tetragonal BiIn (No. 129)
functional: PBEsol
remark: doubtful: it relaxed to a cell whose proportions differ from the given one's by over 8%
Debye temperature (elastic): 158.2 K
experiment: Debye temperature 140 K (B10 tetragonal, calorimetric, low-temperature limit)

CaPd2Sn (P4/mmm)
functional: HSE06
Debye temperature (elastic): 221.3 K

GaAsSSe3 (P1)
functional: PBEsol
Debye temperature (elastic): 184.8 K

orthorhombic AlGa4P4Sb (No. 44)
functional: GFN1-xTB (tight binding)
Debye temperature (elastic): 344.8 K

Zn4SSeTe2 (P3m1)
functional: PBEsol
Debye temperature (elastic): 252.3 K

ZrRhSi (Pnma)
functional: PBEsol
Debye temperature (elastic): 481.2 K

HgCd3SSe3 (Cm)
functional: Stillinger-Weber (force field)
Debye temperature (elastic): 241.8 K

orthorhombic B4V (No. 71)
functional: HSE06
Debye temperature (elastic): 1301 K

Ca2O2Cl3 (C2/m)
functional: HSE06
Debye temperature (elastic): 253.5 K

Ca3Li2Zn2P4 (P-3m1)
functional: HSE06
Debye temperature (elastic): 481.5 K

tetragonal NbW (No. 129)
functional: r2SCAN
Debye temperature (elastic): 337.3 K

orthorhombic Pt3Ru (No. 47)
functional: r2SCAN
Debye temperature (elastic): 331.1 K

Al4NPAs2 (Amm2)
functional: PBEsol
Debye temperature (elastic): 439.8 K

La2CuGe (Fm-3m)
functional: PBEsol
Debye temperature (elastic): 190.1 K

orthorhombic PdSi2Zr2 (No. 71)
functional: PBEsol
Debye temperature (elastic): 489.9 K

monoclinic Ag5Ba2SSe5Y (No. 8)
functional: PBEsol
Debye temperature (elastic): 209.1 K
hole effective mass mh* harmonically averaged over directions: 0.507 m₀